Simulation summary

* monoclinic HfO2, H–Al complex (H_{i}–Al_{Hf}), charge +1, spin 1/2, about C1 symmetry, nucleus: Hf with 7 O at 2.02 to 2.25 Å, 2.2 Å from the atom with the most spin: HSE06 (remark: a lower, rearranged state exists; the isotropic part lacks core polarization) isotropic component of the ¹⁷⁷Hf hyperfine tensor -13.4 MHz, b(¹⁷⁷Hf) in A∥ = a + 2b 0.70 MHz
* zircon-type HfSiO4, vacancy–vacancy complex (V_{Si}–V_{O}), charge -1, spin 1/2, about C1 symmetry, nucleus: Hf with 8 O at 2.05 to 2.27 Å, 2.05 Å from the atom with the most spin: HSE06 (remark: this charge is never the stable one; the isotropic part lacks core polarization) isotropic component of the ¹⁷⁷Hf hyperfine tensor -8.94 MHz, b(¹⁷⁷Hf) in A∥ = a + 2b 2.68 MHz
* HfZrO4 in Pc, La on Hf's site, polar orthorhombic phase, Hf and Zr in alternate (001) planes, charge 0, spin 1/2, about C1 symmetry, nucleus: Hf with 7 O at 2.09 to 2.20 Å, 2.13 Å from the atom with the most spin: PBEsol on HSE06 geometries (remark: a lower, rearranged state exists; the defect's images may have set the spin's place; the isotropic part lacks core polarization) isotropic component of the ¹⁷⁷Hf hyperfine tensor -13.3 MHz, b(¹⁷⁷Hf) in A∥ = a + 2b -0.36 MHz